DFT results

Lu24Cu23SbO72 (space group P-1, No. 2) | r²SCAN+U | D_calc 8.80 g/cm³ | ΔE vs. competing phases 78 meV atom⁻¹
LiHg3 (space group P63/mmc) | GGA-PBEsol | D_calc 12.52 g/cm³ | ΔE vs. competing phases -9 meV atom⁻¹ | total DOS at the Fermi energy 0.27 per eV per atom